rev-vdW-DF2 gives the dissociation of adsorbed CCHCCHCHCHCO into adsorbed CCHCHCHCCHC and O on Rh(111) (remark: not checked against measurements) a surface reaction energy ΔE, each adsorbate in its own cell of -0.11 eV. HSE06-D3(BJ)//r²SCAN+rVV10 gives the reaction O-H* + O-Hf(NMe2)3* → (O)2Hf(NMe2)2* + HNMe2 (later ligand exchange; following O-H* + Hf(NMe2)4 → O-Hf(NMe2)3* + HNMe2; the grafted Hf is bonded to two O of the surface) on hydroxylated ZrO2 (monoclinic) (-111), 4.5 bridging OH/nm^2 (surface supercell of 1.33 nm²) (remark: not checked against measurements; may be largely strain) a ΔE to the non-interacting products (reaction energy) of 1.16 eV, a ΔE_r to the adsorbed product state, prior to desorption of 0.17 eV and an energy of desorption of the gaseous product of 0.99 eV. r²SCAN+rVV10//rev-vdW-DF2 gives the reaction cyclo[C(CHCH)CCCHCHCH]* → cyclo[C(CHC)CCCHCHCH]* + H* on Mo(321) (remark: not checked against measurements) a surface reaction energy ΔE, each adsorbate in its own cell of -0.57 eV. rev-vdW-DF2 predicts that the reaction NH2* + O* → NH* + OH* on the Ru(10-15) surface (remark: not checked against measurements) has a surface reaction energy ΔE, each adsorbate in its own cell of 0.33 eV. RPBE//rev-vdW-DF2 predicts that the dissociation step *SiFCH3 → *CH3 + *SiF on the (111) facet of NiSi terminated by both Ni and Si (remark: not checked against measurements) has a surface reaction energy ΔE, each adsorbate in its own cell of -0.61 eV. rev-vdW-DF2 predicts that the splitting of surface-bound TiBr4 into surface-bound TiBr3 and one bromine adatom on the silicon/titanium-terminated (131) face of C54 TiSi2 (a-axis shortest, c-axis longest) (remark: this method puts whole depositions too far uphill) has a surface reaction energy ΔE, each adsorbate in its own cell of -0.84 eV. rev-vdW-DF2 gives SiClI(a) → SiCl(a) + I(a) on the (110) face of CsCl-prototype RuSi terminated by both Ru and Si (remark: not checked against measurements) a surface reaction energy ΔE, each adsorbate in its own cell of -0.40 eV. HSE06-D3(BJ)//r²SCAN+rVV10 gives the etch step (*Si)2SiBr2 + Br(g) → (*Si)SiBr3 + *Si• (Br• breaking the Si-Si back bond; once the site has reacted with 1 HBr) on (111) surface of silicon with one H atop every top-layer Si atom (cell area 1.15 nm²) (remark: not checked against measurements; the path was followed in a higher electronic state; without the halogen atom's spin-orbit coupling) a reaction energy from the separated reactants to the product of -1.05 eV. rev-vdW-DF2 predicts that Al(CH3)_ads + H_ads → Al_ads + CH4_ads on the (111) surface of nickel (remark: this method puts whole depositions too far uphill) has a surface reaction energy ΔE, each adsorbate in its own cell of 0.73 eV. RPBE//rev-vdW-DF2 gives Br atom transfer from adsorbed SiBr2Cl to the Si-terminated (112) surface of tetragonal MoSi2, leaving SiBrCl* (remark: not checked against measurements) a surface reaction energy ΔE, each adsorbate in its own cell of -0.22 eV. rev-vdW-DF2//r²SCAN+rVV10 predicts that the reaction Ru(tmm)(CO)3 → Ru(tmm)(CO)2* + CO* (Ru(tmm)(CO)3 = tricarbonyl(trimethylenemethane)ruthenium) on clean (111) surface of platinum (supercell area of 1.07 nm²) (remark: not checked against measurements; its electronic state is in doubt) has an energy change from isolated reactants to adsorbed products, surface annealed of -3.17 eV. r²SCAN+rVV10 predicts that the reaction [C5H13O2Si]* + Ru(tmm)(CO)3 → [C5H13O2Si]Ru(tmm)(CO)2* + CO (Ru(tmm)(CO)3 = tricarbonyl(trimethylenemethane)ruthenium) at a full inhibitor layer of trimethoxy(propyl)silane (bound by Si(nPr)(OMe)3 + H* → SiC5H13O2* + CH4O; 2.8 per nm²) on amorphous SiO2 with 4.1 OH per nm² (1.45 nm² cell) (remark: not checked against measurements; one patch of a glass that a learned potential made; the separated products may be too high; the slab has a lower form) has a reaction energy from the separated reactants to the separated products of 1.33 eV.